Computed values

Zn3Hg4Se2Te5 in Cm, no. 8, indium at the mercury position (In_Hg) (site 3 of 4), 1-in-12 replacement / r2SCAN / cell parameter a 7.634 angstrom / b 4.445 angstrom / unit-cell edge length c 25.62 angstrom / mean dopant–neighbour distance over the 4 closest atoms 2.763 angstrom / relative change in mean atomic volume 0.612 %
RhCsSe2 in P-3m1, no. 164 / rev-vdW-DF2 / hole effective mass (harmonic mean over directions) 1.218 m_0
BiHgNaF6 in P3, no. 143, neutral hydrogen interstitial (H_i), 27-atom supercell, referenced to the pure elements / LDA (remark: doubtful: it includes the strain energy of another functional's geometry) / formation energy 0.18 eV
Al4Co2Mn in R-3m, no. 166 / PBEsol+DMFT / largest long-lived d-shell local moment in the paramagnetic state 2.671 Bohr magnetons / largest equal-time local magnetic moment of any d shell 2.988 Bohr magnetons
Fe5CoPd2Ni2 in P4/mmm, Mn substituting for Fe (next to 4 Co, 4 Fe and 4 Ni), 5% Mn / PBEsol / cell parameter a 2.625 angstrom / unit-cell edge length c 17.24 angstrom / mean dopant–neighbour distance over the 12 closest atoms 2.515 angstrom / relative change in mean atomic volume 0.712 %
Pt5Co(101) in P4/mmm, no. 123, 10.6 Å thick layer / LDA / workfunction 5.55 eV
MoNb2TaS8 in P1, no. 1, iron at the niobium position (Fe_Nb) (site 2 of 2), 1-in-4 replacement / HSE06 (remark: doubtful: it includes the strain energy of another functional's geometry) / ΔE_sub 3.49 eV
Pb3SnSe3Te in P4mm, (110) surface, 15.7 Å film / HSE06 / computed bandgap energy 0.48 eV
SrO2 in Cmcm, no. 63, indium at the strontium position (In_Sr), 1-in-12 replacement / r2SCAN+rVV10 / computed widest gap in the density of states around E_F 0.972 eV / computed gap between the highest occupied and lowest unoccupied levels 0.972 eV
Pd3Pt(11-20) in P-6m2, no. 187, 4.1 Å thick layer / r2SCAN+D3(BJ)+SOC / DOS near E_F (about ±0.2 eV) 1.987 states/eV per atom
YSeF in P6_3/mmc, no. 194 / r2SCAN / heat of formation -3.18 eV per atom
VW3S4Se4 in P3m1, no. 156 / LDA / DOS near E_F (about ±0.4 eV) 0.200 states/eV per atom / spin polarization near E_F -9.32 % / maximum local spin moment 0.686 Bohr magnetons
Pt4SSe7 in P3m1, no. 156, neutral lithium interstitial (Li_i), 36-atom supercell / HSE06+D3(BJ) / DOS near E_F (about ±0.4 eV) 0.236 states/eV per atom
Au5Ti3 in P4/mmm, no. 123, niobium at the titanium position (Nb_Ti) (next to 10 Au), 16.7% Nb doping / PBEsol+DMFT / largest long-lived d-shell local moment in the paramagnetic state 0.507 Bohr magnetons / largest equal-time local magnetic moment of any d shell 1.830 Bohr magnetons
Zn2SrP2 in I4/mmm, no. 139 / SevenNet-0 (machine-learned potential) / G_VRH 9.84 GPa / Young's modulus (Voigt–Reuss–Hill average) 27.73 GPa / elastic constant C11 100.9 GPa / elastic constant C12 36.75 GPa / elastic constant C13 32.48 GPa / elastic constant C33 64.72 GPa
AlB2-type MgB2(10-11), 10.6 Å thick layer / r2SCAN / DOS near E_F (about ±0.2 eV) 0.226 states/eV per atom
TiSi, (010)-oriented slab, with a thickness of about 8 Å / r2SCAN+rVV10 / workfunction 3.64 eV
GaInPd2(110) in P4/mmm, no. 123, 8.7 Å thick layer / PBEsol / DOS near E_F (about ±0.2 eV) 0.389 states/eV per atom
PtCoSi(110) in F-43m, no. 216, 7.7 Å thick layer / PBEsol+DMFT / computed bandgap energy 0.00 eV
Au8Ag3Ga2 in Cmmm, neutral Ag-on-Au antisite (9-fold site), 26-atom cell, from the pure elements / HSE06 (remark: doubtful: it includes the strain energy of another functional's geometry) / formation energy 0.20 eV
ZnRu6Si5 in C2/m, no. 12 / HSE03 / DOS near E_F (about ±0.4 eV) 0.191 states/eV per atom
Hg3MgSe2Te2 in Pmm2, no. 25, gallium at the mercury position (Ga_Hg) (next to 2 Se and 2 Te), 1-in-12 replacement / PBEsol / ΔE_sub -0.14 eV
Cu6FeMnSc8 in Fmmm, no. 69 / PBEsol / heat of formation -0.20 eV per atom
AlMoTi2(110) in P4/mmm, no. 123, 9.1 Å thick layer / r2SCAN+SOC / computed bandgap energy 0.00 eV